DFT results

InW$_{2}$N$_{3}$ [P$\bar{6}$m2, #187] was studied in r2SCAN meta-GGA, where its atomic volume equals 11.9 Å³/atom.
Within DFT (PBEsol), Y$_{3}$Ge$_{2}$ [R$\bar{3}$, #148] is found to have an atomic volume of 24.7 Å³/atom.
Within r2SCAN meta-GGA, ilmenite ZnSnO$_{3}$ is found to have an atomic volume of 11.4 Å³/atom.
Within r2SCAN+rVV10, CdGe$_{3}$Se$_{4}$ [R3m, #160] is found to have an atomic volume of 23.1 Å³/atom.